At the DFT-r2SCAN level, MgAl2B28 (P1, #1) shows an incompressibility of 196 GPa.
According to DFT-r2SCAN, YSbO2S (P21/m, #11) has an incompressibility of 79 GPa.